DFT results

trigonal ZnCdMg$_{2}$O$_{4}$ in #156 (+2.4% biaxial strain in the (0001) plane) was studied in DFT-PBEsol, where its softest optical mode frequency at q = 0 (negative if unstable) equals 55.15 cm⁻¹.